{"formula": "clean (110) facet of W", "case": "Mo(C6H6)2 adsorbed on a full inhibitor layer of butanethiol (bound by BuSH → C4H9S* + ½ H2; 6.1 per nm²), less one molecule per cell,, 1.48 nm² supercell", "xc": "transition-state theory on optB88-vdW//r2SCAN+rVV10", "remark": "not checked against measurements; a structure isn't fully relaxed; the reference layer relaxed to a lower form; with estimated vibrations", "Arrhenius E_des for intact molecular desorption at 250 °C [eV]": 0.54, "log10 of the first-order rate constant for molecular desorption in s⁻¹ at 150 °C": 9.9, "log10 of the first-order rate constant for molecular desorption in s⁻¹ at 250 °C": 11.2, "log10 of the first-order rate constant for molecular desorption in s⁻¹ at 350 °C": 12.0}
{"formula": "clean (0001) facet of Ru", "case": "tricarbonyl(trimethylenemethane)ruthenium adsorbed on a full inhibitor layer of (dimethylamino)trimethylsilane (bound by SiMe3(NMe2) → SiC5H14N* + ½ H2; 1.9 per nm²), supercell area 1.57 nm², p_gas = 10 Pa", "xc": "transition-state theory on optB88-vdW//r2SCAN+rVV10", "remark": "not checked against measurements; it binds more strongly between the inhibitors; with estimated vibrations", "log10(equilibrium coverage) of the molecularly adsorbed species at 250 °C, as a fraction of sites and with reactions neglected": -9.2}
{"formula": "hydroxylated rutile SnO2(110) carrying 4.7 terminal OH per nm² and 4.7 bridging OH per nm²", "case": "reaction O-H* + Ru(tmm)(CO)3 → O-Ru(CO)3(tmm·H)* (Ru(tmm)(CO)3 = tricarbonyl(trimethylenemethane)ruthenium), 1.29 nm² supercell", "xc": "ωB97M-V//r2SCAN+rVV10", "remark": "not checked against measurements; other bonds change too; sensitive to the slab's thickness", "reaction energy from the separated reactants to the adsorbed products [eV]": -0.46}
{"formula": "amorphous HfO2 surface with an OH density of 6.7 nm⁻²", "case": "reaction MoCl5 → MoCl4* + Cl* at a full inhibitor layer of trimethoxy(propyl)silane (bound by Si(nPr)(OMe)3 + H* → SiC5H13O2* + CH4O; 2.5 per nm²), 1.19 nm² supercell", "xc": "optB88-vdW//r2SCAN+rVV10", "remark": "not checked against measurements; a product has no bond to the surface, and might desorb; a surface atom is drawn up, over an unknown barrier; one patch of a glass that a learned potential made", "reaction energy from the separated reactants to the adsorbed products [eV]": -2.22}
{"formula": "hydroxylated wurtzite ZnO(0001) (5.6 bridging OH/nm²)", "case": "reaction MoF6 → MoF5* + F*, supercell area 1.08 nm², p_gas = 10 Pa", "xc": "transition-state theory on optB88-vdW//r2SCAN+rVV10", "remark": "r2SCAN+rVV10 missed its lab check on sticking probabilities; other bonds change too; the polar slab has an unscreened field", "decadic logarithm of the reverse reaction rate constant, k in s⁻¹, at 250 °C": 8.3}
{"formula": "amorphous Al2O3 with 7.2 F per nm²", "case": "(1-ethyl-1,4-cyclohexadiene)(ethylbenzene)ruthenium adsorbed, 1.11 nm² cell, gas at 10 Pa", "xc": "transition-state theory on optB88-vdW//r2SCAN+rVV10", "remark": "not checked against measurements; one patch of a glass that a learned potential made; the slab has a lower form", "log10(equilibrium coverage) of the molecularly adsorbed species at 250 °C, as a fraction of sites and with reactions neglected": -0.4}
{"formula": "amorphous Si3N4 film surface with NH2 and NH site densities of 4.3 and 4.3 nm⁻², respectively", "case": "reaction N-H* + Mn(iPr-amd)2 → N-Mn(iPr-amd)* + HiPr-amd (Mn(iPr-amd)2 = bis(N,N'-diisopropylacetamidinato)manganese), supercell area 2.33 nm², p_gas = 10 Pa", "xc": "transition-state theory on rev-vdW-DF2//r2SCAN+rVV10", "remark": "this method missed its lab check on sticking probabilities; a higher saddle may lie on the way; its edge-sharing tetrahedra may be unusually reactive; one patch of a glass that a learned potential made; the slab has a lower form", "decadic logarithm of the reverse reaction rate constant, k in s⁻¹, at 250 °C": 11.7, "log10 of the reactive uptake coefficient at 250 °C": -2.6}
{"formula": "Co(0001) with 1 ML of H in fcc hollow sites", "case": "reaction Ru(tmm)(CO)3 → C7H5O3Ru* + H* (by C-H scission; Ru(tmm)(CO)3 = tricarbonyl(trimethylenemethane)ruthenium), 0.84 nm² supercell", "xc": "optB88-vdW//r2SCAN+rVV10", "remark": "r2SCAN+rVV10 missed its lab check on barriers", "ETS − EIS, with the adsorbed state as initial state (IS) [eV]": 2.36, "transition-state energy relative to the separated reactants [eV]": 1.78}
{"formula": "clean (110) facet of Mo", "case": "reaction C8H17S* → C8H17* + S* at a full inhibitor layer of 1-octanethiol (bound by OctSH → C8H17S* + ½ H2; 5.9 per nm²), 1.54 nm² supercell", "xc": "transition-state theory on r2SCAN+rVV10", "remark": "this method missed its lab check on layers' densities and losses; the products may lie far above their lowest places; with estimated vibrations", "decadic logarithm of the reverse reaction rate constant, k in s⁻¹, at 250 °C": 8.3}
{"formula": "clean (111) facet of Cu", "case": "RuO4 adsorbed on a full inhibitor layer of 1-octanethiol (bound by OctSH → C8H17S* + ½ H2; 6.1 per nm²), 1.48 nm² supercell", "xc": "optB88-vdW//r2SCAN+rVV10", "remark": "not checked against measurements", "adsorption energy for molecular (undissociated) adsorption, negative if favourable [eV]": -0.78}
{"formula": "amorphous SiO2 with 4.1 OH per nm²", "case": "reaction O-[C3H9Si]* + Mn(iPr-amd)2 → O-Mn(iPr-amd)* + [C3H9Si]iPr-amd (Mn(iPr-amd)2 = bis(N,N'-diisopropylacetamidinato)manganese) at a full inhibitor layer of (dimethylamino)trimethylsilane (bound by SiMe3(NMe2) + H* → SiC3H9* + C2H7N; 2.8 per nm²), 1.45 nm² cell, gas at 10 Pa", "xc": "transition-state theory on rev-vdW-DF2//r2SCAN+rVV10", "remark": "not checked against measurements; a higher saddle may lie on the way; an unconfirmed saddle; one patch of a glass that a learned potential made; the slab has a lower form; with estimated vibrations", "log10 of net reaction events per site per second at 150 °C, disregarding competing reactions": -42.6, "log10 of net reaction events per site per second at 250 °C, disregarding competing reactions": -35.8, "log10 of net reaction events per site per second at 350 °C, disregarding competing reactions": -31.1}
{"formula": "clean TiN (100) facet", "case": "H2 adsorbed on a full inhibitor layer of methanethiol (bound by MeSH → CH3S* + ½ H2; 6.2 per nm²), supercell area 1.78 nm², p_gas = 10 Pa", "xc": "transition-state theory on r2SCAN+rVV10", "remark": "this method missed its lab check on layers' densities and losses", "log10(equilibrium coverage) of the molecularly adsorbed species at 250 °C, as a fraction of sites and with reactions neglected": -9.6}